Simulation summary

We ran r2SCAN meta-GGA on CuGaMnPd (#216) and found that its magnetic moment is 1.04 μB/atom.

When CdCl6CsMn (#5) is calculated with r2SCAN+U+rVV10, the magnetic moment is 0.44 μB/atom.

When V3Mo6Cr2 (C2/m) is calculated with r2SCAN meta-GGA, the magnetic moment is 0.00 μB/atom.

When CsNiPaSe3 (#11) is calculated with r2SCAN+rVV10, the magnetic moment is 0.01 μB/atom.

When La2NiPaS5 (#36) is calculated with r2SCAN meta-GGA, the magnetic moment is 0.00 μB/atom.

We ran r2SCAN meta-GGA on Sc2CoAs (P21/m) and found that its magnetic moment is 0.00 μB/atom.

When K2O12Os3W (#8) is calculated with r2SCAN meta-GGA, the magnetic moment is 0.00 μB/atom.

We ran r2SCAN+rVV10 on CrSn2Te6Tl3 (#12) and found that its magnetic moment is 0.00 μB/atom.

We ran r2SCAN meta-GGA on Mo2Ti6Zn (#12) and found that its magnetic moment is 0.37 μB/atom.

We ran r2SCAN meta-GGA on Ga3V5 (#140) and found that its magnetic moment is 0.00 μB/atom.

When Ca2O8V3 (#173) is calculated with r2SCAN+U, the magnetic moment is 0.00 μB/atom.

When AgBr5U (#15) is calculated with r2SCAN+rVV10, the magnetic moment is 0.29 μB/atom.

We ran r2SCAN meta-GGA on CuFO3P (#2) and found that its magnetic moment is 0.00 μB/atom.

When In4RuSc5 (#123) is calculated with r2SCAN meta-GGA, the magnetic moment is 0.03 μB/atom.

When HfNa3Np3S8 (#166) is calculated with r2SCAN meta-GGA, the magnetic moment is 0.80 μB/atom.

We ran r2SCAN+rVV10 on C12H12Br2CuN2 (#15) and found that its magnetic moment is 0.03 μB/atom.